Simulation summary

crystal  case  theory  remark  result
unmodified (001) face of monoclinic-phase WO3  etch step *OH + *OH → *O + H2O(g) (H2O forming from OH and a neighbouring OH; once the site has reacted with 2 HCl), A = 1.08 nm² per surface cell  r2SCAN+rVV10  the initial surface may have a lower form  zero-point energy correction to the reaction energy, products separated -0.06 eV
ZnSnO3 in the amorphous state  reaction Zn-O + HCl → Zn-Cl + H-O of one molecule with one Zn-O bond, single representative site, bond length 1.93 Å, nearest neighbors 4 O for the attacked Zn and 3 Zn and 1 Sn for the leaving O, whose other bonds lie at 110°, 119° and 126° to the breaking bond  r2SCAN+rVV10  a learned potential made the glass; other bonds change too; the molecule falls apart with no barrier; the attacked bond doesn't fully break; the energy may include a settling of the glass  zero-point contribution to the energy of reaction (referenced to the isolated molecule and pristine glass) 0.18 eV